Simulation summary

crystal; system; functional; remark; adsorption energy for molecular (undissociated) adsorption, negative if favorable [eV]
hydroxylated monoclinic ZrO2(-111), with 4.5 bridging OH per nm², carrying the product of O-H* + Ru(dmpd)2 → O-Ru(dmpd)* + Hdmpd; H2 adsorbed, 1.33 nm² periodic slab model; optB88-vdW//r2SCAN+rVV10; "not checked against measurements; includes a rearrangement of the surface; the precursor's own reaction is doubtful"; -0.27